Formula & Space group & Case & Theory & Remark & Result & observed \\
\hline
Pb3Zr2TiO9 (lead zirconium titanium oxide) & Amm2, #38 & Ta_Zr defect, 1 in 4 & r2SCAN+rVV10 & - & calculated largest Eg near the Fermi energy 2.664 eV; calculated occupied-unoccupied gap 0.000 eV & - \\
CdMn2Br6 (cadmium manganese bromide) & - & S_Br defect in a sheet, 1 in 24 & DFT-HSE06 & - & calculated largest Eg near the Fermi energy 2.844 eV; calculated occupied-unoccupied gap 0.789 eV; net spin magnetic moment per cell 39 μB; maximum atom-resolved spin moment 4.569 μB & - \\
kyanite (Al2SiO5) & P-1, #2 & Li_Si defect (site 2 of 2), 1 in 8 & DFT-HSE06 & - & calculated largest Eg near the Fermi energy 4.696 eV; calculated occupied-unoccupied gap 1.669 eV; net spin magnetic moment per cell 3 μB; maximum atom-resolved spin moment 0.777 μB & undoped Al2SiO5 (kyanite, P-1): band gap = 9.4 eV (300 K, normal-incidence specular reflectance) \\
KCrO2 (potassium chromium oxide) & C2/m, #12 & - & r2SCAN+SOC & - & calculated largest Eg near the Fermi energy 2.667 eV; calculated occupied-unoccupied gap 2.667 eV & - \\
ScInS2 & R-3m & Zn substituting for In, 1 in 7 & DFT-HSE06 & doubtful: a missing or small moment may come from starting with too little spin, or none & calculated largest Eg near the Fermi energy 0.659 eV; calculated occupied-unoccupied gap 0.000 eV & - \\
SrTa4O11 (strontium tantalum oxide) & P6322, #182 & - & TASK & - & calculated largest Eg near the Fermi energy 4.611 eV; calculated occupied-unoccupied gap 4.611 eV & - \\
Sn2S3Te & - & Sb_S defect (site 2 of 3) in a sheet, 1 in 18 & DFT-HSE06 & - & calculated largest Eg near the Fermi energy 0.494 eV; calculated occupied-unoccupied gap 0.000 eV & - \\
KAuCdSe2 (potassium gold cadmium selenide) & P-1, #2 & - & r2SCAN0 & - & calculated largest Eg near the Fermi energy 3.623 eV; calculated occupied-unoccupied gap 3.623 eV & - \\
V2AlF9 (vanadium aluminum fluoride) & P-3m1, #164 & Ti_V defect, 1 in 6 & DFT-r2SCAN & - & calculated largest Eg near the Fermi energy 0.238 eV; calculated occupied-unoccupied gap 0.051 eV & - \\
PtSi4P4 & P1, #1 & As_P defect (site 3 of 4), 25% As & DFT-HSE06 & - & calculated largest Eg near the Fermi energy 0.447 eV; calculated occupied-unoccupied gap 0.447 eV & - \\
Cs2LaLuS4 (cesium lanthanum lutetium sulfide) & P-3m1, #164 & Sr_La defect, 1 in 4 & r2SCAN+rVV10 & - & calculated largest Eg near the Fermi energy 2.617 eV; calculated occupied-unoccupied gap 0.000 eV & - \\
Ca2ZrPbO6 (calcium zirconium lead oxide) & R3, #146 & neutral Pb_Ca defect (site 1 of 2), 40-atom cell & DFT-HSE06 & - & calculated largest Eg near the Fermi energy 2.994 eV; calculated occupied-unoccupied gap 2.994 eV & - \\